First-principles data

Compound  System  Theory  Remark  Base-10 logarithm of the desorption rate constant in s⁻¹ at 200 °C  Base-10 logarithm of the desorption rate constant in s⁻¹ at 300 °C  Base-10 logarithm of the desorption rate constant in s⁻¹ at 400 °C
BHBr₂ on Mo(111)  -  detailed balance with unit sticking on rev-vdW-DF2  this method missed its lab check on binding energies  -13.7  -8.4  -4.8
CHCCCH adsorbed on Si-terminated IrSi(011) (axes b < a < c)  -  detailed balance with unit sticking on optB88-vdW//rev-vdW-DF2  the same calculation in rev-vdW-DF2 missed its lab check on binding energies  -10.8  -5.7  -2.1
Hdmap adsorbed on Al-terminated θ-CuAl2(001)  Hdmap: 1-dimethylamino-2-propanol  detailed balance with unit sticking on rev-vdW-DF2  this method missed its lab check on binding energies  6.0  8.2  9.7
SiF₂/NiSi₂(111) (Si-terminated)  -  detailed balance with unit sticking on r2SCAN+rVV10//rev-vdW-DF2  the same calculation in rev-vdW-DF2 missed its lab check on binding energies  -1.2  1.9  4.0
AlCl adsorbed on Rh(211)  -  detailed balance with unit sticking on RPBE//rev-vdW-DF2  the same calculation in rev-vdW-DF2 missed its lab check on binding energies  -20.7  -14.4  -9.9
CH₂NH adsorbed on NiSi(111) exposing both Ni and Si atoms  -  detailed balance with unit sticking on r2SCAN+rVV10//rev-vdW-DF2  the same calculation in rev-vdW-DF2 missed its lab check on binding energies  -10.5  -5.5  -2.0
Ru(Me-amd)2(CO)2 adsorbed on Al-terminated RuAl(100)  Me-amd: N,N'-dimethylacetamidinate  detailed balance with unit sticking on optB88-vdW//rev-vdW-DF2  the same calculation in rev-vdW-DF2 missed its lab check on binding energies  -3.4  1.1  4.2
Ni(tmeda)Cl2 adsorbed on Ni(111)  tmeda: tetramethylethylenediamine  detailed balance with unit sticking on r2SCAN+rVV10//rev-vdW-DF2  the same calculation in rev-vdW-DF2 missed its lab check on binding energies; may be bound too weakly, as this method favours another spin; some starts fell apart, so it may be short-lived  -8.2  -3.9  -0.9